DFT results

[r2SCAN + spin-orbit coupling] Ba3Ga2TiO8 [P-3m1]: spin splitting ΔEVB = 0.00 meV, spin-splitting coefficient αVB = 0.00 eV Å, spin-orbit-induced spin splitting in the conduction band = 0.00 meV, spin-splitting parameter α of the conduction band = 0.00 eV Å
[r2SCAN + spin-orbit coupling] BiPbS3Tl [P2_1/m, monoclinic]: spin splitting ΔEVB = 0.00 meV, spin-splitting coefficient αVB = 0.00 eV Å, spin-orbit-induced spin splitting in the conduction band = 0.00 meV, spin-splitting parameter α of the conduction band = 0.00 eV Å
[r2SCAN + spin-orbit coupling] MgIn2Se4 [R-3m]: spin splitting ΔEVB = 0.00 meV, spin-splitting coefficient αVB = 0.00 eV Å, spin-orbit-induced spin splitting in the conduction band = 0.00 meV, spin-splitting parameter α of the conduction band = 0.00 eV Å
[r2SCAN + spin-orbit coupling] BaGe4N7Y [P6_3mc, hexagonal]: spin splitting ΔEVB = 0.00 meV, spin-orbit-induced spin splitting in the conduction band = 0.00 meV
[r2SCAN + spin-orbit coupling] Cl2INbO [C2, monoclinic]: spin splitting ΔEVB = 90 meV, spin-splitting coefficient αVB = 0.40 eV Å, spin-orbit-induced spin splitting in the conduction band = 10 meV
[r2SCAN + spin-orbit coupling] CuC3N3H4Cl [P-1]: spin splitting ΔEVB = 0.00 meV, spin-splitting coefficient αVB = 0.00 eV Å, spin-orbit-induced spin splitting in the conduction band = 0.00 meV, spin-splitting parameter α of the conduction band = 0.00 eV Å
[r2SCAN + spin-orbit coupling] C20H12Cd3N2O12 [P-1, triclinic]: spin splitting ΔEVB = 0.00 meV, spin-splitting coefficient αVB = 0.00 eV Å, spin-orbit-induced spin splitting in the conduction band = 0.00 meV, spin-splitting parameter α of the conduction band = 0.00 eV Å
[r2SCAN + spin-orbit coupling] LuPS4 [P-1, triclinic]: spin splitting ΔEVB = 0.00 meV, spin-splitting coefficient αVB = 0.00 eV Å, spin-orbit-induced spin splitting in the conduction band = 0.00 meV, spin-splitting parameter α of the conduction band = 0.00 eV Å